DFT-r2SCAN predicts that WMnRuAl [F-43m] has a CIE L* of 83, an a* of -2, a CIE b* of -1 and a metric chroma C*<sub>ab</sub> of 2.

DFT-r2SCAN gives Ta3Mo8 [C2/m] a CIE L* of 81, an a* of 2, a CIE b* of 1 and a metric chroma C*<sub>ab</sub> of 2.

DFT-r2SCAN predicts that CaSc<sub>3</sub>Ni<sub>8</sub> [R3m] has a CIE L* of 83, an a* of -1, a CIE b* of 7 and a metric chroma C*<sub>ab</sub> of 7.

DFT-r2SCAN predicts that Pt3In2Ge [Cmcm] has a CIE L* of 79, an a* of 1, a CIE b* of 4 and a metric chroma C*<sub>ab</sub> of 4.

r2SCAN+rVV10 predicts that Tl3In2Br6 [C2/m] has a CIE L* of 51, an a* of 3, a CIE b* of -1 and a metric chroma C*<sub>ab</sub> of 3.

DFT-r2SCAN gives Nd2Mn3Cu9As7 [P-6] a CIE L* of 77, an a* of 0.00, a CIE b* of 3 and a metric chroma C*<sub>ab</sub> of 3.

DFT-r2SCAN gives Tm<sub>5</sub>Ge<sub>3</sub>C [P6<sub>3</sub>/mcm] a CIE L* of 71, an a* of -1, a CIE b* of -4 and a metric chroma C*<sub>ab</sub> of 5.

r2SCAN+rVV10 gives Zr<sub>4</sub>CTe<sub>5</sub> [C2/m] a CIE L* of 68, an a* of -1, a CIE b* of 2 and a metric chroma C*<sub>ab</sub> of 2.